LiAgC2(11-20) slab in P-6m2, 3.8 Å thick film by DFT-PBEsol -> theoretical band gap 2.7 eV
Y4GaAsS2 in P2/m, neutral As vacancy, 32-atom supercell, elemental reference states by DFT (LDA) (remark: doubtful: it includes the strain energy of another functional's geometry) -> E_f 3.8 eV
Ti2Ni12AlGa in I4/mmm by DFT-PBEsol -> N(E) within ~0.4 eV of EF 0.802 states/eV per atom, Hill-averaged shear modulus GH 97.42 GPa, Hill-averaged Young's modulus 253.4 GPa, highest Γ-point phonon frequency of the simulation cell 340.4 1/cm, enthalpy of mixing ΔH_mix from the P4/mmm end members TiNi6Ga and TiNi6Al 0.758 meV per atom, polycrystalline Poisson's ratio ν (Hill average) 0.301
CaNi4Ga8 in C2/m, Cd substituting for Ga (site 3 of 4), 1 in 16 by DFT (r2SCAN) -> substitution energy 0.7 eV
Sr2PtPd3 in R-3m, neutral Pt vacancy, 24-atom host supercell by hybrid DFT (HSE06) -> N(E) within ~0.4 eV of EF 0.265 states/eV per atom
Ni3Cu2Al in P-3m1, (0001) surface, 12.3 Å film by DFT-PBEsol -> N(E) within ~0.2 eV of EF 0.971 states/eV per atom
Sr2Au4Ga3Al in P-4m2, neutral Ga vacancy (5-fold site), 30-atom cell, from the pure elements by r²SCAN+D4 (remark: doubtful: it includes the strain energy of another functional's geometry) -> E_f 1.3 eV
GaAs in P42/mnm, Sn substituting for As, 1 in 16 by hybrid DFT (HSE06) (remark: doubtful: the cell isn't fully relaxed) -> theoretical largest gap near EF 0.769 eV, theoretical occupied-unoccupied gap 0.000 eV; vs expt.: undoped GaAs (zincblende, F-43m): band gap 1.43 eV
NbIrPb in F-43m by hybrid DFT (HSE06) -> a-axis length 6.257 Å, ρ 13.35 g/cm³, mean nearest-neighbour distance 2.709 Å, mean separation ⟨d⟩ between iridium and its 8 closest neighbors 2.709 Å
RbAgF2 in R-3m by hybrid DFT (HSE06) -> theoretical minimum direct band gap 5.354 eV
InGaF6 in P-31c, neutral interstitial O atom, 48-atom host supercell by DFT (r2SCAN) -> maximum host-atom displacement 1.176 Å
AgCuTl2Cl6 in I4/mmm by rMS-RPBEl -> N(E) within ~0.4 eV of EF 0.239 states/eV per atom